LAK on r2SCAN geometries predicts that an O atom (bonded to 3 In; to 4 In without the defect; 3.35 Å from the defect) at an O vacancy holding one H (charge +1; as H on metal; the missing O was bonded to 4 In; nearest metals In at 2.3 Å, In at 2.4 Å, In at 2.5 Å, In at 2.6 Å and In at 3.5 Å) in amorphous In2O3 (remark: such values missed their lab check; a learned potential made the glass) has a C_Q (e²qQ/h) of ¹⁷O of 5.01 MHz. PBE0-D3(BJ)/SMD//B3LYP-D4 gives the aqueous wet-etch step in which two HF together break the Ta-O bond of the Ta2O5 model TaO(OH)2-OTaO(OH)2 (1 M pre-complexed etchant, +3 explicit H2O, new metal-ligand bond forms first) (remark: this method missed its lab check; the change with temperature is unreliable; rough, as its top isn't a saddle; the metal has fewer neighbors than in many solids, so may react far more easily than its film; the metal may hold too few waters; ωB97M-V's barriers on metals are below measured ones; forms with a further bridge, which can be much lower, were left out) a per-bond log10 TST rate (rate in s⁻¹) for 1 M preassociated etchant at T = 80 °C of 3.6. DD-r2SCAN predicts that the (C_{O} + K_{i}) complex in alpha-quartz SiO2 (M_tot = 2 μ_B at q = +1, M_tot = 1 μ_B at q = 0, metastable state at q = 0) (remark: such values missed their lab check) has an emission FWHM at 0 K for electron capture in charge state +1 of 0.58 eV and an emission FWHM at 0 K for hole capture in charge state 0 of 0.62 eV. DFT-HSE06 predicts that the (F_{O} + Hf_{Zr}) complex in monoclinic ZrO2 (charge 0, spin 1/2, on the O site with 3 Zr at a mean 2.09 Å, about C1 symmetry, nucleus: Zr with 7 O at 2.04 to 2.28 Å, 3.37 Å from the atom with the most spin) (remark: hardly checked against measurements for such a metal; the orbital term is left out, and may be large; the isotropic part lacks core polarization) has a ⁹¹Zr anisotropic hyperfine coupling constant b (A∥ = a + 2b) of -1.29 MHz.